Calculated properties

UCe₂Cs₂Se₆ [C2/m, No. 12] by r2SCAN+rVV10 -> electron density of states mass 13 m_e, effective density of conduction states at 300 K 1.2e+21 per cm³, distance to the next conduction band of its spin 0.11 eV, hole density of states mass 24 m_e, effective density of valence states at 300 K 3e+21 per cm³, distance to the next valence band of its spin 0.02 eV
Pt₃Pd₄P₂ [P-1, No. 2] by DFT (r2SCAN) -> states at the Fermi level 0.45 per eV per atom